In2GeSe4 in #12 by r2SCAN + SOC (remark: The undoped crystal's own electrons and holes change the coefficient by 10 μV/K or more up to 10¹⁹ per cm³ at 600 K and up to 10²⁰ at 900 K, and the second set's often at heavier doping and lower temperature too. Those values, of which some even have their sign reversed, hang on the gap, and on giving electrons and holes the same relaxation time. r2SCAN usually makes a gap too narrow. HSE06 gives these bands a gap of 0.56 eV) -> undoped Seebeck coefficient (best conducting, 300 K) -144 μV/K, undoped Seebeck coefficient (best conducting, 600 K) -43 μV/K, undoped Seebeck coefficient (best conducting, 900 K) -16 μV/K, undoped Seebeck coefficient (second, 300 K) 100 μV/K, undoped Seebeck coefficient (second, 600 K) 43 μV/K, undoped Seebeck coefficient (second, 900 K) 28 μV/K
MgHg2CdTe4 (magnesium mercury cadmium telluride) in #121 by r2SCAN + SOC (remark: The undoped crystal's own electrons and holes change the coefficient by 10 μV/K or more up to 10¹⁸ per cm³ at 600 K and up to 10¹⁹ at 900 K, and the second set's often at heavier doping and lower temperature too. Those values, of which some even have their sign reversed, hang on the gap, and on giving electrons and holes the same relaxation time. r2SCAN usually makes a gap too narrow. HSE06 gives these bands a gap of 0.85 eV) -> undoped Seebeck coefficient (a, 300 K) -668 μV/K, undoped Seebeck coefficient (a, 600 K) -322 μV/K, undoped Seebeck coefficient (a, 900 K) -212 μV/K, undoped Seebeck coefficient (c, 300 K) -650 μV/K, undoped Seebeck coefficient (c, 600 K) -311 μV/K, undoped Seebeck coefficient (c, 900 K) -204 μV/K
CuCd2GaTe4 (copper cadmium gallium telluride) in #121 by r2SCAN + SOC (remark: The undoped crystal's own electrons and holes change the coefficient by 10 μV/K or more up to 10¹⁹ per cm³ at 900 K, and the second set's often at heavier doping and lower temperature too. Those values hang on the gap, and on giving electrons and holes the same relaxation time. r2SCAN usually makes a gap too narrow. HSE06 gives these bands a gap of 1.09 eV) -> undoped Seebeck coefficient (a, 600 K) -384 μV/K, undoped Seebeck coefficient (a, 900 K) -265 μV/K, undoped Seebeck coefficient (c, 600 K) -337 μV/K, undoped Seebeck coefficient (c, 900 K) -190 μV/K
YRhGe2 (yttrium rhodium germanide) in #71 by r2SCAN + SOC (remark: The undoped crystal's own electrons and holes change the coefficient by 10 μV/K or more up to 10²¹ per cm³ at 300 K, up to 10²¹ at 600 K and up to 10²¹ at 900 K, and the second set's often at heavier doping and lower temperature too. Those values, of which some even have their sign reversed, hang on the overlap, and on giving electrons and holes the same relaxation time) -> undoped Seebeck coefficient (a, 300 K) 2 μV/K, undoped Seebeck coefficient (a, 600 K) 3 μV/K, undoped Seebeck coefficient (a, 900 K) 2 μV/K, undoped Seebeck coefficient (b, 300 K) -25 μV/K, undoped Seebeck coefficient (b, 600 K) -41 μV/K, undoped Seebeck coefficient (b, 900 K) -44 μV/K